DFT results

Task: estimate the GGA-PBEsol result for LuSiGeNbO<sub>8</sub> [I-4m2, no. 119].
Answer: harmonic mean of the directional hole effective masses 3.984 m0

Task: estimate the GGA-PBE result for ZrTa [P4/mmm].
Answer: average DOS within approximately ±0.2 eV of the Fermi level 1.565 states/eV per atom and ⟨v<sub>F</sub>⟩ 4.107 10⁵ m/s

Task: estimate the LDA result for CdZnSn<sub>4</sub>O<sub>10</sub> [Amm2, no. 38] ((010)-plane biaxial strain: -2%).
Answer: strain-induced change in total energy 8.472 meV per atom and mean in-plane normal stress in the tension-positive convention -5.197 GPa

Task: estimate the SevenNet-l3i5 (machine-learned potential) result for Mg<sub>3</sub>CdZn<sub>4</sub>O<sub>8</sub> [Pm, no. 6] (remark: without LO-TO splitting).
Answer: highest Γ-point phonon frequency 584 cm-1

Task: estimate the MS2 result for In<sub>3</sub>ScN<sub>4</sub> [Pc, no. 7] (constrained to the In<sub>3</sub>AlN<sub>4</sub> lattice).
Answer: calculated E<sub>g</sub> 1.01 eV

Task: estimate the GGA-PBEsol result for ThRu<sub>3</sub>Si<sub>2</sub> [P6/mmm, no. 191] ((11-20)-plane biaxial strain: +1%).
Answer: V/N 16.3 A^3/atom

Q: What does PBE+D3(BJ) give for WMoS<sub>2</sub>Te<sub>2</sub> [Pm, no. 6] (uniaxially strained by -1.6% along [010])?
A: The V/N is 21.3 A^3/atom.

Task: estimate the PET-OMAD-S+D3(BJ) (machine-learned potential) result for Sr<sub>2</sub>HgB<sub>2</sub>O<sub>6</sub> [R-3m, no. 166] ((0001)-plane biaxial strain: -1%).
Answer: strain-induced change in total energy 2.048 meV per atom and mean in-plane normal stress in the tension-positive convention -2.680 GPa

Task: estimate the rev-vdW-DF2 result for Y<sub>2</sub>AuAlTe<sub>5</sub> [P3m1, no. 156].
Answer: unit cell dimension a 4.248 Å, lattice parameter c 17.10 Å, crystallographic density D<sub>x</sub> 6.462 g/cm3, mean NN distance 2.930 Å, d<sub>min</sub>(Y–first shell) 2.953 Å and maximum first-shell Y–neighbour separation r<sub>max</sub> 3.225 Å

Task: estimate the r²SCAN result for Sn<sub>3</sub>GeSe<sub>4</sub> [I4/mmm, no. 139].
Answer: formation energy -0.32 eV atom⁻¹

Task: estimate the PET-OMAD-S (machine-learned potential) result for CoMoGe2 [P21] (-1% uniaxial strain along [010]).
Answer: strain-induced change in total energy 1.149 meV per atom and uniaxial stress σ (positive in tension) -2.587 GPa

Q: What does GGA-PBE give for B2 TiRu [Pm-3m] (+3% uniaxial strain along [001], other dimensions held)?
A: The average DOS within approximately ±0.2 eV of the Fermi level is 0.277 states/eV per atom, the ⟨v<sub>F</sub>⟩ is 6.054 10⁵ m/s, the strain-induced change in total energy is 13.94 meV per atom and the uniaxial stress σ (positive in tension) is 10.76 GPa.

Q: What does MACE-MPA-0 (machine-learned potential) give for CoZn<sub>2</sub>Te<sub>3</sub> [Imm2, no. 44] (remark: without LO-TO splitting)?
A: The highest Γ-point phonon frequency is 200 cm-1.

Q: What does r²SCAN give for NiSi [Pmmn] (-4.5% uniaxial strain along [001])?
A: The average DOS within approximately ±0.2 eV of the Fermi level is 0.251 states/eV per atom, the ⟨v<sub>F</sub>⟩ is 6.151 10⁵ m/s, the strain-induced change in total energy is 31.54 meV per atom and the uniaxial stress σ (positive in tension) is -20.93 GPa.

Task: estimate the GGA-PBEsol result for WMoO<sub>6</sub> [P2<sub>1</sub>, no. 4] ((001)-plane biaxial strain: -1%).
Answer: calculated E<sub>g</sub> 1.27 eV

Q: What does GGA-PBEsol give for MgSiPAs [R3m, no. 160] ((0001)-plane biaxial strain: -3%)?
A: The average DOS within approximately ±0.2 eV of the Fermi level is 0.403 states/eV per atom, the ⟨v<sub>F</sub>⟩ is 4.101 10⁵ m/s, the strain-induced change in total energy is 13.34 meV per atom and the mean in-plane normal stress in the tension-positive convention is -3.234 GPa.

Q: What does GFN1-xTB (tight binding) give for InGa<sub>6</sub>AlN<sub>8</sub> [P-42m, no. 111] ((001)-plane biaxial strain: +2.4%)?
A: The strain-induced change in total energy is 6.374 meV per atom and the mean in-plane normal stress in the tension-positive convention is 3.144 GPa.

Q: What does rev-vdW-DF2 give for NbW<sub>3</sub>Te<sub>8</sub> [P-6m2, no. 187]?
A: The V/N is 25.8 A^3/atom.

Task: estimate the GGA-PBEsol result for ZrNiGe2 [Pmc21].
Answer: formation energy -0.41 eV atom⁻¹

When TlBiS2 (R-3m) is measured, the band gap is 0.4 eV.
Q: What does GW (G₀W₀@PBEsol) give for thallium bismuth sulfide [R-3m, no. 166]?
A: The calculated direct band gap is 0.820 eV.

Q: What does GGA-PBEsol give for calcium fluoride [Fm-3m, no. 225] (+3% strain along the [001] axis, no transverse cell relaxation)?
A: The mean NN distance is 2.374 Å, the d<sub>min</sub>(F–first shell) is 2.374 Å and the maximum first-shell F–neighbour separation r<sub>max</sub> is 2.374 Å.

Task: estimate the GGA-PBE result for LaIn<sub>2</sub>Sn [P4/mmm, no. 123] (remark: without LO-TO splitting).
Answer: highest Γ-point phonon frequency 141 cm-1

Task: estimate the LDA result for Sn2GeSi [Pmm2] (-1% uniaxial strain along [001]) (remark: doubtful).
Answer: average DOS within approximately ±0.2 eV of the Fermi level 0.080 states/eV per atom

Task: estimate the SCAN result for BaSrHfZrO<sub>6</sub> [P2/m, no. 10] (at p = 8 GPa).
Answer: harmonic mean of the directional hole effective masses 1.216 m0